| crystal | case | method | remark | result |
|---|---|---|---|---|
| reaction Ni(CH3CH(CH3)NC(CH3)NC(CH3)CH3)(iPr-amd)* → Ni(iPr-amd)* + CH3CH(CH3)NC(CH3)NC(CH3)CH3* on Al/Ni-terminated NiAl(110) | iPr-amd: N,N'-diisopropylacetamidinate | RPBE//rev-vdW-DF2 | this method puts whole depositions too far uphill | energy of reaction with all species adsorbed separately -1.12 eV |
| reaction Al(CH3CH(CH2)CH3)(EtCp)* → Al(CH3CH(CH2)CH3)* + (EtCp)* on Al/Ir-terminated IrAl(110) | - | r2SCAN+rVV10//rev-vdW-DF2 | this method puts whole depositions too far uphill | energy of reaction with all species adsorbed separately 0.12 eV |
| HfO2(-111) (monoclinic, chlorinated, terminal Cl 2.3/nm², bridging Cl 6.9/nm²) | reaction Cl* + SiMe3(NMe2) → NMe2* + SiMe3Cl (SiMe3(NMe2) = (dimethylamino)trimethylsilane), slab cell with a surface area of 1.31 nm² | optB88-vdW//r2SCAN+rVV10 | not checked against measurements; includes the strain of a crowded layer | reaction energy from the separated reactants to the adsorbed products -0.02 eV; ΔEr for non-interacting reactants going to non-interacting products 0.48 eV; byproduct desorption energy, E_des 0.50 eV |
| CH2N(a) → HCN(a) + H(a) on the Rh(111) facet | - | optB88-vdW//rev-vdW-DF2 | not checked against measurements | energy of reaction with all species adsorbed separately 0.20 eV |
| otherwise H-covered 4H-SiC(11-20) | reaction CH3* → CH2* + H* (decomposition of an adsorbed fragment; the group's H moves to a surface C atom that is bonded to its site) at two bonded surface atoms (Si-CH3 and bare C), lateral cell area of 1.07 nm² | ωB97M-V//r2SCAN+rVV10 with a CCSD(T) cluster correction | not checked against measurements | E_rxn -0.05 eV |
| the reaction (CH3)3CN* → CH3C(CH3)CH3* + N* on Si-terminated tetragonal WSi2(112) | - | r2SCAN+rVV10//rev-vdW-DF2 | not checked against measurements | energy of reaction with all species adsorbed separately -0.71 eV |
| CH3CH2CH2CH3(a) → CH3CH2CH2CH2(a) + H(a) on the Pt(111) facet | - | r2SCAN+rVV10//rev-vdW-DF2 | not checked against measurements | energy of reaction with all species adsorbed separately -0.25 eV |
| O-covered TiN(111) (1 ML O in the sites the next N layer would occupy), 1/3 of the O carrying H | reaction O-H* + MoOF4 → O-MoF4(OH)*, slab cell with a surface area of 0.93 nm² | r2SCAN+rVV10 | not checked against measurements | reaction energy from the separated reactants to the adsorbed products -1.47 eV |
| a-Si3N4 slab terminated by NH2 (4.3 nm⁻²) and NH (4.3 nm⁻²) | reaction N-H* + SiMe2(nOct)(NMe2) → N-SiMe2(nOct)* + HNMe2 (SiMe2(nOct)(NMe2) = (dimethylamino)dimethyl(octyl)silane), slab cell with a surface area of 2.33 nm² | ωB97M-V//r2SCAN+rVV10 | not checked against measurements; its edge-sharing tetrahedra may be unusually reactive; one patch of a glass that a learned potential made; the slab has a lower form | reaction energy from the separated reactants to the adsorbed products -1.57 eV; ΔEr for non-interacting reactants going to non-interacting products -0.95 eV; byproduct desorption energy, E_des 0.62 eV |
| the reaction Mo(HF)(NH)F* → Mo(NH)F* + HF* on Mo/N-terminated β-Mo2N(001) | - | optB88-vdW//rev-vdW-DF2 | this method puts whole depositions too far uphill | energy of reaction with all species adsorbed separately -0.06 eV |
| SiH3SiH* → SiH3* + SiH* on Si-terminated PtSi(011) (lattice parameters b < a < c) | - | RPBE//rev-vdW-DF2 | not checked against measurements | energy of reaction with all species adsorbed separately -0.52 eV |
| reaction CH3CHCHC* → CH2CHCHC* + H* on Si-terminated ZrSi2(021) (axes c < a < b) | - | RPBE//rev-vdW-DF2 | not checked against measurements | energy of reaction with all species adsorbed separately -0.14 eV |